Computed values

compound & symmetry & theory & result & experiment \\
\hline
AuCrSe$_2$ & R$\bar{3}$m & r2SCAN shifted to the HSE06 gap & long-wavelength refractive index 3.02; high-frequency dielectric constant 9.13; real part of the complex refractive index at 589 nm 3.81; birefringence Δn at long wavelengths 0.279; Δn(589 nm) 0.149; direct absorption edge (α = 1 μm⁻¹) 2.09 eV & - \\
SrMn6O12 & C2/m & r2SCAN+U & B/G 2.38; longitudinal acoustic velocity 6.58 km s⁻¹; transverse wave speed c$_T$ 3.41 km s⁻¹; mean sound speed 3.82 km s⁻¹; θ$_D$ 513 K; κ$_{ph}$,min 1.5 W m-1 K-1 & - \\
TlAg$_2$VCl$_6$ & P1 & r2SCAN+U+rVV10 & effective mass of holes at 11° to the c-axis 1.1 m₀; hole effective mass along a direction 10° from [1$\bar{1}$0] 1.8 m₀; hole effective mass along a direction 5° from [11$\bar{1}$] 12 m₀ & - \\
TlCr4VS8 & Cm & r²SCAN & compression modulus 62 GPa & - \\
Bi$_{25}$TiO$_{39}$ & P1 & r2SCAN+U & O 2p orbital occupancy per atom 4.8; occupied O 2p band center relative to the Fermi level -5.18 eV & - \\
SbOCl & P21/c & r²SCAN & E$_{hull}$ 0.0 meV/atom; cohesive energy (E$_{coh}$) 3.52 eV/atom; density 4.17 g/cc; DFT+SOC formation energy -1.277 eV/atom & density 4.31 g/cm³, formation enthalpy -374 kJ/mol (monoclinic) \\
Zr2VRh5 & Pbam & r²SCAN & ⟨q$_{Bader}$⟩(Zr) 1.72 e; ⟨q$_{Bader}$⟩(V) 1.20 e; ⟨q$_{Bader}$⟩(Rh) -0.93 e & - \\
Zr$_2$MnZn & P4/mmm & r²SCAN & ΔH$_f$ -0.15 eV/atom & - \\
RhRuNbO6 & P-31c & r²SCAN & compression modulus 249 GPa & - \\
Tl$_2$GaCrO$_6$ & C2/m & r²SCAN & Tl 6s partial density of states at the Fermi level per eV per Tl atom 0.002; Tl 6p partial density of states at the Fermi level per eV per Tl atom 0.001; Ga 4s partial density of states at the Fermi level per eV per Ga atom 0.001; Ga 4p partial density of states at the Fermi level per eV per Ga atom 0.00; Cr 3d partial density of states at the Fermi level per eV per Cr atom 0.13; O 2p partial density of states at the Fermi level per eV per O atom 0.014 & - \\
Nb$_5$Ga$_2$Sb & I4/mcm & r²SCAN & density of states at the Fermi level 0.21 per eV per atom & - \\
kurnakovite (MgB$_3$O$_3$(OH)$_5$·5H$_2$O) & - & HSE & calculated VBM–CBM gap 7.10 eV & - \\